Calculated properties

formula & space group & system & functional & remark & result \\
\hline
Na2PdClBr3 & Amm2 & - & r2SCAN & doubtful & hole mass (harmonic mean over directions) 2.179 m_e \\
Mg$_{2}$PRb$_{2}$Sb & P4mm & - & r2SCAN & - & hole mass (harmonic mean over directions) 0.584 m_e \\
Ca2Zn3SSe4 & R3m & - & OFR2 & - & hole mass (harmonic mean over directions) 0.480 m_e \\
Ga$_{2}$Hf$_{2}$O$_{7}$ & C2/m & - & PBEsol & - & hole mass (harmonic mean over directions) 1.692 m_e \\
AlN$_{2}$Sc & R3m & at 4 GPa & GLLB-SC & doubtful & hole mass (harmonic mean over directions) 2.855 m_e \\
Ag$_{2}$Ca$_{2}$F$_{2}$SeTe & P4mm & - & PBEsol & doubtful & hole mass (harmonic mean over directions) 0.706 m_e \\
GePb$_{2}$Te$_{3}$ & P$\bar{3}$m1 & - & optB88-vdW & doubtful & hole mass (harmonic mean over directions) 0.125 m_e \\
InAl7N5AsP2 & Pm & - & HSE06 & - & hole mass (harmonic mean over directions) 0.372 m_e; energy of mixing from InAl7N5P3 and InAl7N5As3 in the Pm structure -4.565 meV/atom \\
AlAs$_{6}$Ga$_{4}$Sc & P3m1 & - & PBEsol & - & hole mass (harmonic mean over directions) 0.209 m_e \\
ordered ScOBr0.5I0.5 & P4mm & - & LDA & - & hole mass (harmonic mean over directions) 0.537 m_e \\
Ag$_{2}$In$_{2}$SeTe$_{3}$ & C2 & - & r2SCAN & - & hole mass (harmonic mean over directions) 0.155 m_e; highest zone-centre vibration of the computed cell 190.9 cm⁻¹; energy of mixing from AgInTe2 and AgInSe2 in the I-42d structure 6.427 meV/atom \\
Cs$_{2}$F$_{5}$OSb & I4mm & - & r2SCAN+D3(BJ)-ATM & doubtful & hole mass (harmonic mean over directions) 3.204 m_e \\